{"formula": "triclinic PbK2O2", "sg": "P-1, #2", "xc": "r2SCAN", "highest LO frequency of the IR-active modes [cm-1]": 540}
{"formula": "LaY3V4O16", "sg": "C222", "xc": "r2SCAN", "ε∞": 3.96, "lattice contribution to the static dielectric constant": 7.67, "refractive index": 1.99, "birefringence": 0.194, "optical reflectivity at photon energies below Eg": 0.110, "αe [Å³ per formula unit]": 39.2}
{"formula": "monoclinic Sn2SiS4", "sg": "P21/c, #14", "xc": "r²SCAN+rVV10 and r²SCAN", "frequency ω of the strongest infrared-active mode [cm-1]": 494, "integrated molar absorption coefficient of the strongest IR band [km/mol]": 820, "sum of infrared (IR) band intensities [km/mol]": 3694, "highest LO frequency of the IR-active modes [cm-1]": 561}
{"formula": "hexagonal GaAuO2", "sg": "P63/mmc, #194", "xc": "r2SCAN", "u_rms,∥c(Au, 298 K) [angstrom]": 0.061, "u_rms,⊥c(Au, 298 K) [angstrom]": 0.080, "u_rms,∥c(Ga, 298 K) [angstrom]": 0.072, "u_rms,⊥c(Ga, 298 K) [angstrom]": 0.061, "u_rms,∥c(O, 298 K) [angstrom]": 0.066, "u_rms,⊥c(O, 298 K) [angstrom]": 0.072}
{"formula": "monoclinic RuCuTeO6", "sg": "C2/c, #15", "xc": "r2SCAN", "average second-order on-site IFC of Cu atoms [N/m]": 86, "average second-order on-site IFC of Ru atoms [N/m]": 481, "average second-order on-site IFC of Te atoms [N/m]": 548, "average second-order on-site IFC of O atoms [N/m]": 205}
{"formula": "alpha-BeBr2", "case": "at 300 K", "xc": "r²SCAN+rVV10", "percentage ratio of third-order to harmonic forces under classical thermal sampling": 20, "four-phonon scattering as a percentage of all scattering of heat-carrying phonons": 22, "tunnelling contribution as a percentage of thermal conductivity": 4}
{"formula": "orthorhombic CrAsSe3", "sg": "Pnma, #62", "case": "at 600 K", "xc": "r²SCAN+rVV10", "percentage ratio of third-order to harmonic forces under classical thermal sampling": 24, "four-phonon scattering as a percentage of all scattering of heat-carrying phonons": 15, "tunnelling contribution as a percentage of thermal conductivity": 9}
{"formula": "monoclinic PdGeS3", "sg": "C2/m, #12", "xc": "r²SCAN+rVV10", "Δa/a (%) per 1% ΔV/V": 0.47, "per cent change in b-axis length for a unit-cell volume change of 1 per cent": 0.06, "percentage change in lattice constant c for a volume change of 1%": 0.48}
{"formula": "α-AlNa3H6", "case": "at 300 K", "xc": "r2SCAN", "phonon thermal conductivity in the a direction inside one 100 nm grain [W/m-K]": 1.8, "lattice thermal conductivity along the b axis within a single 100 nm grain [W/m-K]": 1.9, "c-axis lattice thermal conductivity of a single 100 nm grain [W/m-K]": 2.0}
{"formula": "orthorhombic Cu2AgPS4", "sg": "Pmn21, #31", "case": "at 300 K", "xc": "r2SCAN", "lattice contribution to the thermal conductivity [W/m-K]": 1.2, "isotopically pure lattice thermal conductivity [W/m-K]": 1.3, "lattice thermal conductivity at a grain size of 100 nm [W/m-K]": 0.80, "lattice thermal diffusivity αL [mm²/s]": 0.62, "constant-volume volumetric heat capacity ρc_v [MJ/(m³ K)]": 2.00, "anharmonic phonon line width in % of frequency (heat-capacity-weighted average)": 4.9}
{"formula": "orthorhombic MoCu2O4", "sg": "Fddd, #70", "case": "p-type conduction", "xc": "r²SCAN with spin–orbit coupling", "Seebeck coefficient α for a doping density of 1e+18/cm³ at 300 K [uV/K]": 556, "Seebeck coefficient α for a doping density of 1e+19/cm³ at 300 K [uV/K]": 359, "Seebeck coefficient α for a doping density of 1e+20/cm³ at 300 K [uV/K]": 173, "Seebeck coefficient α for a doping density of 1e+21/cm³ at 300 K [uV/K]": 49}
{"formula": "monoclinic RuAsP", "sg": "P2/m, #10", "case": "at 600 K", "xc": "r2SCAN", "lattice contribution to the thermal conductivity parallel to a [W/m-K]": 13, "κph ∥ b [W/m-K]": 14, "c-axis lattice thermal conductivity [W/m-K]": 13}
{"formula": "trigonal Mo2LuFrO8", "sg": "P-3m1, #164", "xc": "r²SCAN+U", "u_rms,∥c(Fr, 298 K) [angstrom]": 0.135, "u_rms,⊥c(Fr, 298 K) [angstrom]": 0.182, "u_rms,∥c(Lu, 298 K) [angstrom]": 0.134, "u_rms,⊥c(Lu, 298 K) [angstrom]": 0.093, "u_rms,∥c(Mo, 298 K) [angstrom]": 0.117, "u_rms,⊥c(Mo, 298 K) [angstrom]": 0.101}
{"formula": "LaAl3(BO3)4", "sg": "R32", "case": "electrons", "xc": "r²SCAN with spin–orbit coupling", "remark": "The electrons are so heavy that they may hop rather than move in bands, which the calculation assumes", "Seebeck coefficient α for a doping density of 1e+18/cm³ at 600 K [uV/K]": -785, "Seebeck coefficient α for a doping density of 1e+19/cm³ at 600 K [uV/K]": -586, "Seebeck coefficient α for a doping density of 1e+20/cm³ at 600 K [uV/K]": -388, "Seebeck coefficient α for a doping density of 1e+21/cm³ at 600 K [uV/K]": -188}
{"formula": "HgZnS2", "sg": "Pna21", "xc": "r2SCAN", "Froehlich coupling parameter of the electron polaron": 0.579, "e⁻ polaron binding energy [meV]": 16, "polaron effective mass m*p (electron) [m_e]": 0.13, "Frohlich coupling strength for holes": 1.45, "binding energy of the hole polaron [meV]": 40, "polaron effective mass mp* (holes) [m_e]": 1.2}
{"formula": "monoclinic BiYO4", "sg": "P2/c, #13", "xc": "r2SCAN", "average LO phonon energy [meV]": 51}
{"formula": "Ca2Zr7O16", "sg": "R-3", "case": "at 600 K", "xc": "r2SCAN", "lattice contribution to the thermal conductivity [W/m-K]": 2.8, "isotopically pure lattice thermal conductivity [W/m-K]": 2.8, "lattice thermal conductivity at a grain size of 100 nm [W/m-K]": 2.5, "lattice thermal diffusivity αL [mm²/s]": 0.89, "constant-volume volumetric heat capacity ρc_v [MJ/(m³ K)]": 3.10, "anharmonic phonon line width in % of frequency (heat-capacity-weighted average)": 6.4}
{"formula": "GdP5", "sg": "P21/m", "case": "at 300 K", "xc": "r2SCAN", "lattice contribution to the thermal conductivity parallel to a [W/m-K]": 5.4, "κph ∥ b [W/m-K]": 8.5, "c-axis lattice thermal conductivity [W/m-K]": 7.4}
{"formula": "CaSnO3", "sg": "Pnma", "case": "electrons", "xc": "r²SCAN with spin–orbit coupling", "Seebeck coefficient α for a doping density of 1e+18/cm³ at 600 K [uV/K]": -470, "Seebeck coefficient α for a doping density of 1e+19/cm³ at 600 K [uV/K]": -276, "Seebeck coefficient α for a doping density of 1e+20/cm³ at 600 K [uV/K]": -108}
{"formula": "orthorhombic HfZnSr2S5", "sg": "Cmc21, #36", "xc": "r²SCAN with spin–orbit coupling", "σ/τ at zero doping and T = 900 K [×10¹⁸ per Ω m s]": 0.0017}
{"formula": "rhombohedral La4Sr3O9", "sg": "R3, #146", "xc": "HSE06", "ε∞": 3.57, "refractive index": 1.89, "birefringence": 0.007, "optical reflectivity at photon energies below Eg": 0.095, "αe [Å³ per formula unit]": 32.8}
{"formula": "β-FeB", "sg": "Pnma", "case": "at 600 K", "xc": "r2SCAN", "percentage ratio of third-order to harmonic forces under classical thermal sampling": 21, "four-phonon scattering as a percentage of all scattering of heat-carrying phonons": 13, "tunnelling contribution as a percentage of thermal conductivity": 1}
{"formula": "rhombohedral LaNaSe2", "sg": "R-3m, #166", "case": "at 300 K", "xc": "r²SCAN+rVV10", "frequency at 50% cumulative lattice thermal conductivity for 100 nm grains [cm-1]": 67, "frequency at 90% cumulative lattice thermal conductivity for 100 nm grains [cm-1]": 132}
{"formula": "orthorhombic Zn2Na2Si2O7", "sg": "Ama2, #40", "case": "n-type carriers", "xc": "HSE06 with spin–orbit coupling", "Seebeck coefficient α for a doping density of 1e+18/cm³ at 300 K [uV/K]": -392, "Seebeck coefficient α for a doping density of 1e+19/cm³ at 300 K [uV/K]": -202, "Seebeck coefficient α for a doping density of 1e+20/cm³ at 300 K [uV/K]": -63}
{"formula": "tetragonal ordered Mg0.4Hg0.2Zn0.4Se", "sg": "I-4m2, #119", "xc": "r²SCAN+rVV10", "phonon contribution to the Helmholtz free energy (T = 50 K) [meV/atom]": 28, "phonon contribution to the Helmholtz free energy (T = 100 K) [meV/atom]": 23, "phonon contribution to the Helmholtz free energy (T = 200 K) [meV/atom]": 0.0, "phonon contribution to the Helmholtz free energy (T = 298 K) [meV/atom]": -34, "phonon contribution to the Helmholtz free energy (T = 600 K) [meV/atom]": -180, "phonon contribution to the Helmholtz free energy (T = 1000 K) [meV/atom]": -433}
{"formula": "hexagonal GaI3O9", "sg": "P63, #173", "xc": "r2SCAN", "average second-order on-site IFC of Ga atoms [N/m]": 253, "average second-order on-site IFC of I atoms [N/m]": 590, "average second-order on-site IFC of O atoms [N/m]": 228}
{"formula": "laurite (RuS2)", "xc": "r²SCAN with spin–orbit coupling", "remark": "The undoped crystal's own electrons and holes change the coefficient by 10 μV/K or more up to 10¹⁸ per cm³ at 600 K and up to 10¹⁹ at 900 K, and the second set's often at heavier doping and lower temperature too. Those values, of which some even have their sign reversed, hang on the gap, and on giving electrons and holes the same relaxation time. r2SCAN usually makes a gap too narrow. HSE06 gives these bands a gap of 1.72 eV", "carrier concentration n = p in the undoped material at 600 K [per cm³]": 4.5e+16, "carrier concentration n = p in the undoped material at 900 K [per cm³]": 1.4e+18}
{"formula": "Janus SnSeS", "sg": "P3m1", "case": "at 600 K", "xc": "r²SCAN+rVV10", "median speed of heat-carrying phonons along the lowest-κ direction [km/s]": 1.4, "κ-weighted median phonon lifetime for transport along the least conductive direction [ps]": 43}
{"formula": "trigonal ordered MgTe0.8S0.2", "sg": "P3m1, #156", "case": "at 300 K", "xc": "r²SCAN+rVV10", "frequency at 50% cumulative lattice thermal conductivity for 100 nm grains [cm-1]": 53, "frequency at 90% cumulative lattice thermal conductivity for 100 nm grains [cm-1]": 107}
{"formula": "triclinic PdY6Br10", "sg": "P-1, #2", "case": "at 300 K", "xc": "r²SCAN+rVV10", "percentage ratio of third-order to harmonic forces under classical thermal sampling": 20, "four-phonon scattering as a percentage of all scattering of heat-carrying phonons": 14, "tunnelling contribution as a percentage of thermal conductivity": 15}
{"formula": "orthorhombic AlLa3O6", "sg": "Cmc21, #36", "case": "at 600 K", "xc": "r2SCAN", "frequency at 50% cumulative lattice thermal conductivity for 100 nm grains [cm-1]": 55, "frequency at 90% cumulative lattice thermal conductivity for 100 nm grains [cm-1]": 344}
{"formula": "BiMgZnO4", "sg": "Imma", "xc": "r2SCAN", "remark": "has imaginary modes; may be too low, without LO-TO splitting", "maximum phonon frequency [cm-1]": 568}